DFT results

Task: estimate the r2SCAN with independent particles and HSE06's gap, at long wavelengths result for Rb₂Ta₃Br₉ (C2/m, No. 12).
Answer: long-wave birefringence by independent particles 0.006 and long-wave refractive index by independent particles 2.25

Task: estimate the DFT-r2SCAN result for the YNi₄Cu₈(1 1 2) surface (I4/mmm, No. 139) (spin-restricted).
Answer: surface energy 1.85 J/m2